Simulation summary

tetragonal MgY2Pt3Ge4 [P-4m2, no. 115], neutral Y vacancy, relative to the pure elements, supercell of 30 atoms by DFT (PBEsol) → formation enthalpy 4.42 eV
orthorhombic HfSnO4 [Pmmm, no. 47], neutral O vacancy (next to 1 Hf and 2 Sn), relative to the pure elements, supercell of 24 atoms by optB86b-vdW (remark: doubtful: it includes the strain energy of another functional's geometry) → formation enthalpy 4.65 eV
cubic ZnGaBi [F-43m, no. 216], neutral Bi-on-Ga antisite, relative to the pure elements, supercell of 24 atoms by HSE06 hybrid DFT (remark: doubtful: it includes the strain energy of another functional's geometry) → formation enthalpy 0.85 eV
tetragonal PdCu2 [I4/mmm, no. 139], neutral Cu-on-Pd antisite, supercell size: 27 atoms, chemical potential limit: Pd-rich by r2SCAN+SOC → formation enthalpy 0.60 eV